{"compound": "C5H4LiNO3S", "space_group": "P-1", "method": "r²SCAN+rVV10", "elastic constant C44 [GPa]": 8.5, "elastic constant C55 [GPa]": 8.7, "elastic constant C66 [GPa]": 9.8, "elastic constant C14 [GPa]": 2.1, "elastic constant C15 [GPa]": -5.3, "elastic constant C16 [GPa]": -3.4}
{"compound": "Ti4AuAsN2", "space_group": "P-6m2", "method": "r2SCAN meta-GGA", "elastic constant C11 [GPa]": 287, "elastic constant C12 [GPa]": 129, "elastic constant C13 [GPa]": 132, "elastic constant C33 [GPa]": 342, "elastic constant C44 [GPa]": 88.5}
{"compound": "Sc3Nb2WC6", "space_group": "C2/m", "method": "r2SCAN meta-GGA", "elastic constant C46 [GPa]": 18.0}
{"compound": "Ag2ZnSnTeS3", "space_group": "Cm", "method": "r²SCAN+rVV10", "elastic constant C44 [GPa]": 21.8, "elastic constant C55 [GPa]": 17.7, "elastic constant C66 [GPa]": 7.2, "elastic constant C15 [GPa]": -0.6, "elastic constant C25 [GPa]": -1.3, "elastic constant C35 [GPa]": -0.3}